DFT results

PtHfBa2O6 (Fm-3m); GGA-PBEsol (remark: doubtful); hole mass (harmonic mean over directions) 1.921 m_e